Calculated properties

PBEsol run on ordered Ba0.5Sr0.5TaO3 (P4/mmm) finished: C33 = 400.3 GPa, C44 = 64.48 GPa, Poisson's ratio (Hill) = 0.298, polycrystalline longitudinal elastic wave velocity vl = 6.114 km s⁻¹, polycrystalline transverse sound velocity = 3.282 km s⁻¹, Debye temperature ΘD from the average sound velocity = 461.4 K
PBEsol run on ordered NaMg0.5Cd0.5As (P-4m2) finished: C33 = 66.10 GPa, C44 = 16.75 GPa, Poisson's ratio (Hill) = 0.262, polycrystalline longitudinal elastic wave velocity vl = 3.959 km s⁻¹, polycrystalline transverse sound velocity = 2.249 km s⁻¹, Debye temperature ΘD from the average sound velocity = 262.2 K